Computed values

When HfZrSi₂O₈ in C222, no. 21 is calculated with PBE, the volume is 11.6 Å³ per atom.